When the reaction MoOCl4(g) + 2 CH3CH2OH(g) → Mo(s) + 2 CH3CHO(g) + 1/2 O2(g) + 4 HCl(g) is calculated with rev-vdW-DF2 (remark: this method missed its lab check, putting depositions too far uphill), the ΔE_rxn (electronic) is 4.98 eV, the thermodynamic driving force as ΔG of reaction at 200 °C, each gas at 1 bar is 2.08 eV, the thermodynamic driving force as ΔG of reaction at 300 °C, each gas at 1 bar is 1.59 eV and the thermodynamic driving force as ΔG of reaction at 400 °C, each gas at 1 bar is 1.10 eV.
When the reaction Ru(EtCp)2(g) + 1/3 CH3CH(CH3)OH(g) → Ru(s) + 1/3 CH3C(CH3)O(g) + 14/3 CH3CCH(g) is calculated with rev-vdW-DF2 (remark: this method missed its lab check, putting depositions too far uphill), the ΔE_rxn (electronic) is 8.68 eV, the thermodynamic driving force as ΔG of reaction at 200 °C, each gas at 1 bar is 4.80 eV, the thermodynamic driving force as ΔG of reaction at 300 °C, each gas at 1 bar is 4.08 eV and the thermodynamic driving force as ΔG of reaction at 400 °C, each gas at 1 bar is 3.36 eV.
When the reaction Rh(acac)3(g) + 9 H2O(g) → Rh(s) + 15 CO(g) + 39/2 H2(g) (acac: acetylacetonate) is calculated with RPBE//rev-vdW-DF2 (remark: this method missed its lab check, putting depositions too far uphill), the ΔE_rxn (electronic) is 21.12 eV, the thermodynamic driving force as ΔG of reaction at 200 °C, each gas at 1 bar is 0.47 eV, the thermodynamic driving force as ΔG of reaction at 300 °C, each gas at 1 bar is -2.87 eV and the thermodynamic driving force as ΔG of reaction at 400 °C, each gas at 1 bar is -6.24 eV.
We ran optB88-vdW//rev-vdW-DF2 on the reaction 1/2 [IrCl3]2(g) + 1/2 SiH4(g) → Ir(s) + 1/2 SiHCl3(g) + 3/2 HCl(g) (remark: this method missed its lab check, putting depositions too far uphill) and found that its ΔE_rxn (electronic) is -2.93 eV, its thermodynamic driving force as ΔG of reaction at 200 °C, each gas at 1 bar is -3.55 eV, its thermodynamic driving force as ΔG of reaction at 300 °C, each gas at 1 bar is -3.68 eV and its thermodynamic driving force as ΔG of reaction at 400 °C, each gas at 1 bar is -3.80 eV.